Calculated properties

[vdW-DF2] ordered Al0.5Ga0.5Te0.5Se0.5, freestanding sheet (remark: doubtful: it includes the strain energy of another functional's geometry): mixing energy relative to isostructural Al2TeSe and Ga2TeSe sheets = -21.52 meV per atom